First-principles data

| crystal | case | theory | remark | Mg 2p3/2 core-level shift with respect to the substrate line [eV] |
|---|---|---|---|---|
| bare MgO(100) surface | surface Mg atom (bonded to 5 O, and to Cl of the adsorbate; 0.1 Å above the adsorbate-free surface's top heavy atom; one of 2 alike) beside intact adsorbed SiH2Cl2, coverage 0.71 per nm² | HSE06 ΔSCF on r2SCAN+rVV10 geometries | its lab check passed, but had no case like this; a bond of the surface opens | 0.76 |